Calculated properties

Calculations on a (100)-oriented surface of Au₂In₂Bi [Cmc2₁, orthorhombic] (t_film = 6.4 Å) with HISS (remark: doubtful: it includes the strain energy of another functional's geometry) yield a surface energy of 0.5 J/m2.